Computed values

amorphous Al2O3 with 7.2 F per nm², F atom (bonded to C; one of 2 alike) of intact adsorbed CHF3, coverage 0.90 per nm² by r2SCAN+rVV10 (remark: one small patch, and a learned potential made the glass; the surface is metastable, as it has a lower form) → F-C bond distance 1.31 angstrom, height h above the top non-H atom of the adsorbate-free slab 1.9 angstrom
Al-doped InGaZnO4 (R3m, 25% of In sites substituted, 3.1×10²¹ cm⁻³), gallium and zinc occupying different crystal layers, neutral dopant superlattice, r2SCAN cell parameters of the undoped host, SOC excluded by r²SCAN (remark: not checked against measurements) → scattering potential of the dopant for conduction electrons (product of cell volume and r.m.s. matrix element, wave vector change 1.12 Å⁻¹, 2.69 eV from the band edge) 18 eV Å³
bare Ru(0001) surface, reaction C4H10O3P* + H2O → BuPO3H2 + OH* at a full inhibitor layer of butylphosphonic acid (bound by BuPO3H2 → PC4H10O3* + ½ H2; 5.7 per nm²), in-plane cell area 1.57 nm², pressure of the gas 10 Pa by transition-state theory on rev-vdW-DF2//r2SCAN+rVV10 (remark: r2SCAN+rVV10 missed its lab check on layers' densities and losses; a higher saddle may lie on the way; a lower path may exist) → log10 of the reaction probability at 250 °C -16.2
single Y adatom on suspended graphene with a 555-777 divacancy (3 pentagons, 3 heptagons), at the transition state for crossing the sheet by r2SCAN+rVV10 (remark: an electronic state is unsure) → distance from the sheet's mid-plane 0.08 angstrom, Bader charge of Y 1.90 e, d_min(Y–C) 2.10 angstrom, E_def of the sheet 10.48 eV
surface reaction Hf(NH2)Cl3_ads → Hf(NH)Cl3_ads + H_ads on HfN(100), Hf/N termination by optB88-vdW//rev-vdW-DF2 (remark: the same calculation in rev-vdW-DF2 missed its lab check; the program warned about an electronic state) → reaction barrier measured from the adsorbed reactant 1.37 eV
a single Ir adatom on Ta(110) by RPBE (remark: the same calculation in r2SCAN+rVV10 missed its lab check on barriers) → E_a for hopping along the fast-diffusion direction 0.748 eV
gas-phase dissociation Mn(MeCp) → Mn + MeCp by CCSD(T)//ωB97X-D3(BJ) (remark: not checked against measurements) → BDE(0 K) 2.46 eV
gas-phase reaction B(OH)2 → B(OH) + OH by a collision-limit estimate on PBE0-D3(BJ) (remark: not checked against measurements) → common logarithm of an upper bound on the high-pressure-limit rate constant in s⁻¹ at 200 °C -29.6, common logarithm of an upper bound on the high-pressure-limit rate constant in s⁻¹ at 300 °C -21.3, common logarithm of an upper bound on the high-pressure-limit rate constant in s⁻¹ at 400 °C -15.5
amorphous In-Ga oxide (In:Ga = 1:2), Ga atom (bonded to 4 O; to 5 O without the defect; 2.11 Å from the defect) at an O vacancy (charge +2; the missing O was bonded to 1 In and 2 Ga; nearest metals Ga at 2.1 Å, In at 2.1 Å, Ga at 2.2 Å, Ga at 2.6 Å and Ga at 3.4 Å) by HSE06 on r2SCAN geometries (remark: such values missed their lab check; a learned potential made the glass; includes a lasting rearrangement of the glass) → quadrupole interaction constant C_Q of the ⁷¹Ga nucleus 22.1 MHz
SiBr2I adsorbed on the Si-terminated Mo3Si(110) surface by rev-vdW-DF2 → d(Si_ads–Mo_surf), shortest 2.46 angstrom, shortest silicon-silicon bond from adsorbate to surface 2.93 angstrom, d(Br_ads–Mo_surf), shortest 2.83 angstrom, d(I_ads–Mo_surf), shortest 2.99 angstrom, longest Br-Si bond length in the adsorbate 2.43 angstrom, Si-I bond length of the adsorbed species 2.71 angstrom
a-MoO3 with 4.1 OH/nm² (Mo native oxide model), reaction O-H* + MoF6 → O-MoF5* + HF, 1.46 nm² periodic slab model by ωB97M-V//r2SCAN+rVV10 (remark: not checked against measurements; one patch of a glass that a learned potential made) → energy of the separated products relative to the separated reactants -0.15 eV
interstitial H in amorphous In-Ga-Zn-O with an In:Ga:Zn atomic ratio of 1:4:1, defect charge +1, hydroxyl bridging Ga and Zn via its O, with bonds of 1.86 and 2.02 Å respectively, H to next O 2.13 Å by r²SCAN (remark: a learned potential made the glass; this method's wavenumbers just missed their lab check) → calculated harmonic O-H stretch frequency 3673 cm^-1, oxygen–hydrogen bond length 0.969 angstrom, Bader charge of H 0.58 e
bare InP(110), C atom (bonded to O and 2 C; one of 2 alike) of intact adsorbed acetylacetone (enol), coverage 0.68 per nm² by HSE06 ΔSCF on r2SCAN+rVV10 geometries (remark: not checked against measurements; less sure, as electrons probably drifted into a level that the hole pulls down) → E_B(C 1s) − E_B(C 1s of Hacac gas, site bonded to O and 2 C with heavy atoms at 1.25, 1.43 and 1.50 Å) -0.85 eV
gas-phase reaction TiEt(NMe2)3 → Ti(NMe2)3 + Et by a collision-limit estimate on ωB97M-V//PBE0-D3(BJ) (remark: not checked against measurements) → common logarithm of an upper bound on the high-pressure-limit rate constant in s⁻¹ at 200 °C -7.1, common logarithm of an upper bound on the high-pressure-limit rate constant in s⁻¹ at 300 °C -2.5, common logarithm of an upper bound on the high-pressure-limit rate constant in s⁻¹ at 400 °C 0.7
ZrCo2Si2 [#139] by r²SCAN (remark: not checked against measurements) → ρ₀λ product along a (constant mean free path approximation) 16.8 ×10⁻¹⁶ Ω m², ρλ along the c axis at constant λ 8.69 ×10⁻¹⁶ Ω m², orientation-averaged ρ₀λ figure of merit in the constant-mean-free-path approximation 12.8 ×10⁻¹⁶ Ω m²
amorphous In-Ga-Zn oxide (In:Ga:Zn = 1:1:2), O atom (bonded to 1 In and 3 Zn at 1.84 to 2.21 Å), defect-free, quenched sample 1 by HSE06 on r2SCAN geometries (remark: such values missed their lab check; a learned potential made the glass) → ¹⁷O NMR quadrupolar coupling parameter C_Q 2.67 MHz